- GaTlK2O4 (I-4, #82): r²SCAN with spin–orbit coupling r²SCAN energy gap with spin-orbit interaction 1.85 eV